| formula | space group | method | remark | bulk/shear modulus ratio | longitudinal wave speed c<sub>L</sub> [km/s] | shear-wave speed c<sub>s</sub> [km/s] | mean acoustic wave velocity [km/s] | Debye temp. [K] | minimum lattice thermal conductivity [W/mK] |
|---|---|---|---|---|---|---|---|---|---|
| TiCo<sub>6</sub>Sn<sub>6</sub> | P6/mmm | r²SCAN | metallic, and in good metals electrons carry most of the heat | 1.95 | 4.97 | 2.74 | 3.05 | 361 | 0.92 |
| La6Sb4O12Te3 | Fd-3m | r²SCAN | - | 2.29 | 4.55 | 2.39 | 2.67 | 296 | 0.72 |
| Hf<sub>6</sub>CoGe<sub>2</sub> | P-62m | r²SCAN | metallic, and in good metals electrons carry most of the heat | 1.99 | 4.31 | 2.36 | 2.63 | 295 | 0.71 |
| CoP2O6 | C2/c | r²SCAN+U | - | 1.83 | 6.01 | 3.38 | 3.76 | 490 | 1.4 |
| CaMgO<sub>2</sub> | Pmmn | r²SCAN | - | 1.46 | 8.66 | 5.18 | 5.73 | 754 | 2.1 |
| Sr<sub>3</sub>Zn<sub>9</sub>Al<sub>2</sub> | Immm | r²SCAN | metallic, and in good metals electrons carry most of the heat | 2.28 | 3.50 | 1.84 | 2.06 | 225 | 0.54 |
| AuSbO<sub>4</sub> | C2/c | r²SCAN | - | 1.70 | 3.36 | 1.93 | 2.14 | 250 | 0.62 |
| Sr<sub>2</sub>Pd<sub>3</sub>Sn | R-3m | r²SCAN | metallic, and in good metals electrons carry most of the heat | 3.07 | 3.80 | 1.81 | 2.03 | 216 | 0.53 |
| Fe<sub>2</sub>Al<sub>13</sub> | P-1 | r²SCAN | metallic, and in good metals electrons carry most of the heat | 1.75 | 7.16 | 4.08 | 4.53 | 549 | 1.4 |
| Mg<sub>2</sub>Al<sub>3</sub>MoS<sub>8</sub> | R-3m | r²SCAN | - | 2.31 | 6.80 | 3.57 | 3.99 | 443 | 1.1 |
| Ba<sub>2</sub>AuGaN | P2<sub>1</sub>/m | r²SCAN+rVV10 | metallic, and in good metals electrons carry most of the heat | 2.58 | 2.80 | 1.41 | 1.58 | 159 | 0.35 |
| In2Se3 | R-3c | r²SCAN+rVV10 | - | 3.47 | 3.97 | 1.81 | 2.04 | 206 | 0.49 |